| Formula | Space group | System | Method | Result |
|---|---|---|---|---|
| AlCuTlF6 | C2, monoclinic | - | r2SCAN shifted to the HSE06 gap | optical absorption edge at 1 μm⁻¹ (direct transitions only) 4.07 eV; theoretical absorption threshold measured from the band-gap energy 0.07 eV; optical absorption edge at 10 μm⁻¹ (direct transitions only) 6.98 eV; coefficient of direct absorption for 589 nm light 0.00 per μm; η_max of an ideal 0.5 μm thick solar cell (direct transitions only) 0.0 % |
| Mg3InSn2 | C2/c | - | DFT (r2SCAN) | Vzz(In) -8.45 ×10²¹ V/m²; asymmetry parameter η of the In EFG tensor 0.61; modulus of the indium nuclear quadrupole coupling e²Qq/h 158 MHz; maximum indium nuclear quadrupole resonance (NQR) frequency 25.5 MHz; Vzz(Sn) 14.9 ×10²¹ V/m²; asymmetry parameter η of the Sn EFG tensor 0.20 |
| PdBaP2 | Cmcm, orthorhombic | - | DFT (r2SCAN) | reflectivity at 450 nm 32 %; reflectivity at 550 nm 41 %; reflectivity at 633 nm 52 %; reflectivity at 650 nm 53 % |
| Mg17Zn11Al | Cm | - | DFT (r2SCAN) | DOS at the Fermi level 0.37 per eV per atom |
| Be2MgSrF8 | C2/m, monoclinic | - | DFT (r2SCAN) | r2SCAN band gap before spin-orbit correction 7.78 eV |
| MnGdRbSe3 | Cmcm, orthorhombic | - | r2SCAN+rVV10 shifted to the HSE06 gap | optical absorption edge at 1 μm⁻¹ (direct transitions only) 3.15 eV; theoretical absorption threshold measured from the band-gap energy 0.24 eV; optical absorption edge at 10 μm⁻¹ (direct transitions only) 3.39 eV; coefficient of direct absorption for 589 nm light 0.00 per μm; η_max of an ideal 0.5 μm thick solar cell (direct transitions only) 3.1 % |
| Ru2LaCaSi2 | P4mm, tetragonal | - | DFT (r2SCAN) | ε2^inter(3 eV) 9.1; ε2^inter(5 eV) 8.8 |
| C6H2N3Cl3 | P2_1, monoclinic | - | r2SCAN with spin–orbit coupling | spin-orbit-induced spin splitting in the valence band 0.00 meV; spin-orbit-induced spin splitting in the conduction band 6 meV |
| Cu4Ta5Ge4 | I4/m, tetragonal | - | DFT (r2SCAN) | reflectivity at 450 nm 46 %; reflectivity at 550 nm 49 %; reflectivity at 633 nm 52 %; reflectivity at 650 nm 52 % |
| In2Cu2La | I4/mmm, tetragonal | - | DFT (r2SCAN) | unscreened plasma energy of the conduction electrons 5.29 eV; lowest unscreened intraband plasma energy over electric-field directions 4.35 eV; lowest plasmon energy ħω_pl 12.06 eV; −ε′/ε″ (633 nm) 0.32; total solar absorptance of an opaque surface 39 %; VLT (10 nm film) 34 % |
| C22H24Cd2N10O12S2 | P-1, triclinic | - | r2SCAN+rVV10 shifted to the HSE06 gap | long-wavelength limit of the optical refractive index n∞ 1.72; electronic contribution to the dielectric constant 2.94; index of refraction at 589 nm 1.75; Δn(λ → ∞) 0.139; optical anisotropy Δn (589 nm) 0.153; νd 33 |
| SrMnAs2O8 | C2/m, monoclinic | - | r2SCAN+U | electron band mass 20.00 m₀ |
| MgPbCs2Br6 | Fm-3m, cubic | - | r2SCAN with spin–orbit coupling | spin-orbit-induced spin splitting in the valence band 0.00 meV; spin-splitting parameter α of the valence band 0.00 eV Å; spin-orbit-induced spin splitting in the conduction band 0.00 meV; conduction-band spin-splitting coefficient α 0.00 eV Å |
| MnHgTlCl5 | C2/c, monoclinic | - | r2SCAN+U+rVV10 | Mn spin moment magnitude (with SOC) 4.32 μB |
| IrCo2 | Pnma, orthorhombic | Mössbauer signal from 193Ir nuclei | DFT (r2SCAN) | Ir isomer shift relative to Ir metal 0.56 mm/s |
| Cu5Pt4Co | P-1, triclinic | - | DFT (r2SCAN) | μ_Co 2.27 μB |
| Ag5ICl8 | I-4m2 | - | r2SCAN+rVV10 | atomic volume 25.5 A^3/atom |
| CuScSi2 | Cmcm, orthorhombic | - | DFT (r2SCAN) | Sc 3d orbital occupancy per atom 2.0; DOS-weighted average of E − EF over occupied Sc 3d states -2.54 eV; Cu 3d orbital occupancy per atom 9.7; DOS-weighted average of E − EF over occupied Cu 3d states -4.89 eV; Si 3p orbital occupancy per atom 3.1; DOS-weighted average of E − EF over occupied Si 3p states -4.56 eV |
| AgV3O8 | C2/m | - | DFT (r2SCAN) | Bader volume averaged over Ag sites 19.6 Å^3; Bader volume averaged over V sites 7.3 Å^3; Bader volume averaged over O sites 15.3 Å^3 |
| NiAu | P4/nmm | - | DFT (r2SCAN) | unscreened plasma energy of the conduction electrons 5.08 eV; lowest unscreened intraband plasma energy over electric-field directions 4.99 eV; −ε′/ε″ (633 nm) 0.98; total solar absorptance of an opaque surface 28 %; VLT (10 nm film) 29 %; width of the photon-energy range with hyperbolic dispersion 0.00 eV |
| ZnBiO2Cl | P2_1/m, monoclinic | - | r2SCAN+rVV10 | in-plane effective electron mass m*e,∥ 0.84 m₀; density of states effective mass for electrons 1.7 m₀; effective density of states in the conduction band at room temperature 5.3e+19 per cm³; gap to the next-higher conduction band 0.43 eV; effective mass (holes) 1.7 m₀; intralayer hole effective mass 1.3 m₀ |
| C5H7NO5S | P21/c | - | r2SCAN+rVV10 | Vzz(N) 12.0 ×10²¹ V/m²; asymmetry parameter η of the N EFG tensor 0.86; modulus of the nitrogen nuclear quadrupole coupling e²Qq/h 5.93 MHz; maximum nitrogen nuclear quadrupole resonance (NQR) frequency 5.72 MHz; Vzz(S) 8.99 ×10²¹ V/m²; asymmetry parameter η of the S EFG tensor 0.21 |
| GaCuI3Cl | P1, triclinic | - | r2SCAN+rVV10 | Bader volume averaged over Cu sites 16.2 Å^3; Bader volume averaged over Ga sites 14.5 Å^3; Bader volume averaged over I sites 45.0 Å^3; Bader volume averaged over Cl sites 32.6 Å^3 |
| GaAu8Y2 | Immm, orthorhombic | - | DFT (r2SCAN) | Fermi-level DOS including spin-orbit effects 0.32 per eV per atom |